Computed values

HCHO(ad) → HCO(ad) + H(ad) on Cp/Ir(111) (Cp precoverage 1.9 × 10¹⁴ cm⁻²), surface cell area 1.61 nm²; harmonic transition-state theory on rev-vdW-DF2 (remark: this method missed its lab check on clean surfaces' barriers; the layer has a lower arrangement that the search missed; the saddle is mainly another motion than the bond's breaking); log10 of the forward rate constant in s⁻¹ (200 °C): 11.9; log10 of the forward rate constant in s⁻¹ (300 °C): 12.1; log10 of the forward rate constant in s⁻¹ (400 °C): 12.2; log10 of the backward rate constant in s⁻¹ (300 °C, per site at unit coverages): 5.6
P42/nmc Hf₀.₅Zr₀.₅O₂ with Se replacing 6.25% of the anions, fully relaxed, single Hf₁₆Zr₁₆O₆₀Se₄ SQS; LDA (remark: not checked against measurements; the tetragonal cell is distorted, and is tetragonal only on average); shortest edge of the pseudocubic cell: 5.100 Å; middle edge of the pseudocubic cell: 5.140 Å; longest edge of the pseudocubic cell: 5.280 Å
otherwise H-covered diamond(111), reaction H(g) + F* → HF(g) (abstraction by a radical) at a surface C atom, a neighbouring C bears H, 0.88 nm² cell; ωB97M-V//r²SCAN+rVV10 (remark: not checked against measurements); adsorption energy before reaction (negative if bound): 0.01 eV; reaction energy (from the separated reactants to the separated products): -0.71 eV; reaction energy (from the separated reactants to the adsorbed products, before desorption): -0.75 eV; desorption energy of the gaseous product: 0.04 eV
β-Si3N4(0001) with 6.0 OH and 6.0 NH per nm², etch step (*N)2Si(OH)2 + H2O(g) → (*N)Si(OH)3 + *NH (H2O breaking the Si-N back bond; once the site has reacted with 1 H2O; the site also has a dative bond to *NH2), 1.50 nm² cell; HSE06-D3(BJ)//r²SCAN+rVV10 (remark: not checked against measurements; includes the relief of any strain from the step before; other bonds change too; the surface is metastable, as it has a lower form); reaction energy (from the separated reactants to the product): -1.55 eV